DFT results

| Compound | Space group | System | Theory | Remark | Mean electron mass [electron masses] |
|---|---|---|---|---|---|
| BaPbF6 | R-3 | - | r²SCAN | - | 0.80 |
| C10H20MgO12 | P-1 | at 1 GPa | optB88-vdW | - | 2.02 |
| ordered Mg0.25Zn0.75Se | Cm, monoclinic | - | r2SCAN+D4 | - | 0.14 |
| SnPS3 | R-3, rhombohedral | - | rev-vdW-DF2 | doubtful | 0.37 |